With r2SCAN with a full core hole, we obtain for an O atom (of a hydroxyl; neighbours Zn at 1.96 Å (which has 5 O), Zn at 2.02 Å (4 O), Zn at 2.03 Å (4 O); H at 0.968 Å; 0.97 Å from the defect) at interstitial H (charge +1; as a hydroxyl; nearest metals Zn at 2.5 Å, Zn at 2.6 Å, Zn at 2.6 Å, Zn at 2.7 Å and Zn at 2.9 Å) in amorphous ternary oxide containing indium and zinc in a mole ratio of 1 to 2 (1 eV broadening, energy scale calibrated to ZnO's measured peak) (remark: not checked against measurements; a learned potential made the glass) an O K-edge XANES peak height (absolute cross section, peak 1 of 4) of 1.10 Mb, an O K-edge XAS intensity at the top of peak 2 of 4 (as a cross section) of 1.18 Mb, an O K-edge NEXAFS cross section at the 3rd of 4 maxima of 0.62 Mb and a cross section at the 4th of 4 maxima in the O K-edge XANES of 0.52 Mb. Calculations on Bi solute in TiN in Fm-3m, #225 (rich limits set by the pure elements or spontaneous vacancies, ignoring other compounds) with RPBE on r2SCAN geometries (remark: the same calculation in r2SCAN missed its lab check) yield a Ti-rich equilibrium activation enthalpy of diffusion via V_Ti, with its most stable site as the zero of energy of 4.58 eV, an equilibrium activation energy for diffusion by the N vacancy mechanism, relative to its most stable site (Ti-rich limit) of 4.09 eV, an equilibrium activation energy for diffusion by the Ti vacancy mechanism, relative to its most stable site (N-rich limit) of 2.81 eV and a N-rich equilibrium activation enthalpy of diffusion via V_N, with its most stable site as the zero of energy of 9.39 eV. With r2SCAN with semicore states, we obtain for an O atom (bonded to 3 In at 2.06 to 2.16 Å) in amorphous ternary oxide containing indium and zinc in a mole ratio of 2 to 1 (defect-free, quenched sample 5) (remark: such values missed their lab check; a learned potential made the glass) a ¹⁷O quadrupolar coupling constant C_Q of 5.20 MHz. Calculations on the Si-C bond-breaking step in wet etching of low-k SiCOH (modeled by the Si(OH)3-CH3 cluster) by HF in water (1 further explicit water, etchant at 1 mol/L, associative path) with DLPNO-CCSD(T)/CBS//B3LYP-D4 plus ωB97M-V/SMD solvation (remark: this method missed its lab check; the change with temperature is unreliable) yield a per-bond log10 TST rate (rate in s⁻¹) for 1 M etchant at T = 80 °C of -14.4. Calculations on Ta diffusing by the vacancy mechanism in Ni2Al3 in P-3m1, #164 (on Al's site, paired with a vacancy of Al, rich limits set by the pure elements or spontaneous vacancies, ignoring other compounds) with RPBE on r2SCAN geometries (remark: the same calculation in r2SCAN missed its lab check; diffusion in real samples may be far faster) yield an activation energy for diffusion including vacancy formation in the nickel-rich limit of 2.44 eV and an activation energy for diffusion including vacancy formation in the aluminum-rich limit of 3.43 eV. With r2SCAN+rVV10, we obtain for V/GaSe monolayer with one upper-face Se monovacancy (one V atom, no substrate) (at the transition state for passing through) a height above the mid-plane of the sheet of -2.04 Å, a V Bader charge of 1.07 e, a m_Hirshfeld(V) of 1.62 μ_B, a total spin moment of the cell of 1 μ_B, a nearest-neighbor V–Se distance of 2.32 Å and a nearest-neighbor V–Ga distance of 2.40 Å. Calculations on Co_Ta in anosovite-type Ta3N5 (on the 4c site with 6 N neighbours at a mean 2.08 Å) with r2SCAN yield a QTAIM charge of the Co atom with the defect in the +3 charge state of 1.23 e, a QTAIM charge of the Co atom with the defect in the +2 charge state of 1.15 e and a QTAIM charge of the Co atom with the defect in the -3 charge state of 1.28 e. Calculations on the gas-phase silylation Sc(Me-amd)Cp2 + SiH4 → Sc(Me-amd)(SiH3)Cp + CpH (Me-amd: N,N'-dimethylacetamidinate) with transition-state theory with Eckart tunneling on PW6B95-D3(BJ)//ωB97X-D3(BJ) (remark: not checked against measurements) yield a base-10 logarithm of the limiting high-pressure rate constant k∞ in cm³ molecule⁻¹ s⁻¹ at 100 °C of -38.4, a base-10 logarithm of the limiting high-pressure rate constant k∞ in cm³ molecule⁻¹ s⁻¹ at 200 °C of -33.2, a base-10 logarithm of the limiting high-pressure rate constant k∞ in cm³ molecule⁻¹ s⁻¹ at 300 °C of -29.8 and a base-10 logarithm of the limiting high-pressure rate constant k∞ in cm³ molecule⁻¹ s⁻¹ at 400 °C of -27.4. Calculations on C on O's site in beta-Ga2O3 in C2/m (charge -1, spin 1/2, on the O site with 3 Ga at a mean 1.87 Å, about Cs symmetry, nucleus: C with 3 Ga at 1.87 to 1.90 Å, part of the defect and with the most spin) with r2SCAN on HSE06 geometries yield a local spin population from Voronoi analysis of 0.810 electrons. With PBEsol ΔSCF on r2SCAN+rVV10 geometries, we obtain for an N atom (in C9H24N3Zr; bonded to 2 C and Zr; one of 3 alike) of the adsorbed product of the step N-H* + Zr(NEtMe)4 → N-Zr(NEtMe)3* + HNEtMe on β-Si3N4(0001) (6.0 NH2/nm², 6.0 NH/nm²) (coverage 0.67 per nm²) (remark: not checked against measurements; the product may have lower forms) a shift in nitrogen 1s binding energy from that of nitrogen bonded to 2 C and Zr in gaseous tetrakis(ethylmethylamino)zirconium of -1.45 eV. Calculations on Nb6 cluster adsorbed on the clean (-111) surface of monoclinic HfO2 (lowest form found, unreacted with the surface) with PBEsol (remark: the same calculation in r2SCAN+rVV10 missed its lab check) yield an energy per metal atom referenced to the bulk phase of the metal of 1.88 eV, a fragmentation energy, N → 4 + 2 atoms, both fragments adsorbed of 3.27 eV and a fragmentation energy, N → 3 + 3 atoms, both fragments adsorbed of 2.73 eV. Calculations on the aqueous equilibrium [Mo(H2O)6]³⁺ + H3SiO4⁻ ⇌ [Mo(H3SiO4)(H2O)5]²⁺ + H2O (ligand, in any protonation state: silicate) with r2SCAN-D4/SMD//B3LYP-D4 with no outer waters (remark: the same calculation in ωB97M-V/SMD missed its lab check; the method's mean absolute error on like measurements is 10.1 log units) yield a lg K for complex formation at 25 °C of 19.8. Calculations on the C interstitial near the SiO2/4H-SiC(1-100) interface (0.6 Å into the amorphous SiO2 from interface 2, bonded to 1 O + 1 Si at charge +2, bonded to 3 Si at charge -2) with HSE06 (remark: one site in one model; one charge is only metastable; this method missed its lab check; includes rebonding) yield an E_opt(+2 → +1) above EV of 4H-SiC of 2.44 eV, an energy gained by relaxing the defect in charge state +1 from the geometry of charge state +2 of 2.74 eV and a mass-weighted atomic displacement on charge capture or emission, ΔQ (+2/+1) of 7.5 amu^½ Å. Calculations on one fluorine atom introduced into the amorphous W2C structure (in one cell, at the most stable site, with nearby atoms W 2.01, W 2.16, C 2.45 Å away, without zero-point energy) with PBEsol on rescaled r2SCAN geometries (remark: not checked against measurements; a most stable site has a host atom moved to another place, and a lower one may have been missed; a learned potential made the glass) yield a ΔE_sol per atom from F2(g) at the lowest-energy site of -1.79 eV. With PBEsol + spin-orbit coupling + Landauer transport, we obtain for the symmetric [1-10] tilt boundary Σ19 (116) with C solute in its core in body-centred cubic W (interstitial, 3.23 solute atoms per nm²) (remark: the same calculation in r2SCAN missed its lab check on pure metals' clean boundaries; the functionals differ widely on the added resistance; may not be converged) an added area-specific resistance vs. the undoped boundary of -0.020 fΩ m², an ASR (area-specific resistance) of 1.40 fΩ m², an average probability of electron reflection of 53.2 % and a G/A (Landauer) of 0.3797 ×10¹⁵ S/m². With BEEF-vdW on rev-vdW-DF2 geometries, we obtain for an ordered monolayer of the phosphonic acid C10H6F17O3P (R-PO(OH)2 → RPO3H* + ½ H2, R = 1H,1H,2H,2H-perfluorodecyl) on bare Ir(111) (remark: this kind of calculation missed its lab check) a molecular areal density of lowest energy per molecule (candidates 2.24, 2.62 and 3.14) of 3.14 molecules/nm².